DFT results

- LaZrNO2 [Pmma]: MS2 electron effective mass 0.51 m₀
- Mg5HgS6 [P3m1, #156]: DFT-PBEsol volume per atom 23.0 Å^3/atom
- MnCuTi2O6 [R3, #146]: DFT-PBEsol density of states N(E) averaged over approximately EF ± 0.2 eV 0.304 states/eV per atom, spin polarisation in the vicinity of the Fermi level 95.34 %, largest atomic spin magnetic moment 3.423 μB
- ordered GaSe0.5S0.5, 2D sheet, biaxial strain ε∥ = +1.5%: PET-OMAD-S (machine-learned potential) (remark: without LO-TO splitting) ω_max(Γ) 323 cm^-1
- silver tellurite (Ag2TeO3) [Pma2, #28]: rev-vdW-DF2 theoretical Eg 1.30 eV
- Zr2Fe3Ge [P63/mmc, #194], FM state: DFT-r2SCAN density of states N(E) averaged over approximately EF ± 0.4 eV 0.486 states/eV per atom, spin polarisation in the vicinity of the Fermi level 0.19 %, largest atomic spin magnetic moment 2.223 μB
- Pb3HfTi2O9 [P4mm, #99]: DFT-PBEsol (remark: doubtful: it relaxed to a cell whose proportions differ from the given one's by over 8%) volume per atom 12.9 Å^3/atom
- TiSiC2 [P3m1]: HSE03 theoretical min. direct gap 1.535 eV